Simulation summary

Q: What does hybrid DFT (HSE06) give for Pt on a lattice site in germanium-I (at the measured lattice, charge -1, spin 1/2, about Cs symmetry, nucleus: Ge with 1 Pt at 2.37 Å and 3 Ge at 2.40 to 2.49 Å, 2.37 Å from the atom with the most spin) (remark: sensitive to the k-mesh; rough, as it's sensitive to the k-mesh; the isotropic part lacks core polarization)?
A: The ⁷³Ge hyperfine principal value A1 (ordered by increasing magnitude) is 9.02 MHz, the ⁷³Ge hyperfine principal value A2 (ordered by magnitude) is 9.04 MHz and the largest-magnitude principal value of the ⁷³Ge hyperfine tensor is 10.5 MHz.